When O adatom on Si-terminated Mo3Si(110) at an O precoverage of 8.9 nm⁻² (1.35 nm² of surface per periodic cell) is calculated with rev-vdW-DF2 (remark: the surface itself rearranges; the layer has a lower arrangement that the search missed), the shortest interfacial O–Si bond, adsorbate O to surface Si is 1.71 Å.
We ran rev-vdW-DF2 on OH adsorbed on Si-terminated MnP-type RhSi(011) (axes b < a < c) precovered with 12.6 Si per nm² (1.58 nm² cell) (remark: the surface itself rearranges; the layer rearranges into a higher form than its reference, and a lower one may exist; the search may have missed a lower arrangement of the layer) and found that its shortest interfacial O–Si bond, adsorbate O to surface Si is 1.68 Å and its intra-adsorbate O–H bond length is 0.98 Å.
When atomic O adsorbed on Ni-terminated δ-Ni2Si(100) (axes b < a < c) precovered with 5.7 CO per nm² (1.05 nm² of surface per periodic cell) is calculated with rev-vdW-DF2, the shortest interfacial O–Si bond, adsorbate O to surface Si is 1.61 Å and the shortest interfacial O–Ni bond, adsorbate O to surface Ni is 1.87 Å.
We ran rev-vdW-DF2 on O/HfSi(210) (adatom, Si-terminated surface, b < c < a) and found that its shortest interfacial O–Si bond, adsorbate O to surface Si is 1.75 Å and its shortest interfacial O–Hf bond, adsorbate O to surface Hf is 2.14 Å.